First-principles data

surface vacancy V_Zr on Si/Zr-terminated ZrSi<sub>2</sub>(001) (C49 phase), without surface reconstruction; PBEsol (remark: the same calculation in r2SCAN missed its lab check on pure metals' adatoms; its lowest form is Si vacancy plus Si on Zr's site; a lower path may exist; a lower form of the defect may exist; may not be converged with the cell's size; this ideal face wouldn't be stable in equilibrium); migration barrier along [100]: 2.21 eV; Q<sub>∥</sub> (E<sub>f</sub> + E<sub>m</sub>) for diffusion parallel to [100], stoichiometric crystal at 300 °C: 2.89 eV; diffusion barrier along [100] measured from the lowest-energy metastable state on the pathway: 2.08 eV; height of the saddle point above the unreconstructed defect for motion along [100]: 1.91 eV